Calculated properties

With rev-vdW-DF2//r²SCAN+rVV10, we obtain for aniline adsorbed on α-cristobalite SiO2(101) with 4.9 NH2 per nm² (1.63 nm² cell) (remark: not checked against measurements; the slab has a lower form; the surface is metastable, as it has a lower form) a molecular adsorption energy (negative if bound) of -0.65 eV.